Computed values

crystal & symmetry & case & functional & result \\
\hline
Ni2Si & Pnma & Ar migration by the interstitial mechanism, at rest Ar takes a site of Si and pushes that atom out, at the highest saddle for diffusion along [010], Ar next to 5 Ni and 3 Si, host Ni displaced off the lattice sites & r2SCAN & shortest argon-nickel distance 2.12 angstrom; shortest argon-silicon distance 2.53 angstrom; off-centre distance of argon from the closest ideal nickel site (vacated) 1.34 angstrom; argon hopping distance 1.85 angstrom \\
Ni$_{3}$Si & Pm$\bar{3}$m & argon diffusing interstitially, at rest Ar takes a site of Si and pushes that atom out, at the highest saddle for diffusion in three dimensions, Ar next to 9 Ni and 4 Si, host Ni displaced off the lattice sites & r2SCAN & shortest argon-nickel distance 2.31 angstrom; shortest argon-silicon distance 2.69 angstrom; off-centre distance of argon from the closest ideal nickel site (vacated) 0.08 angstrom \\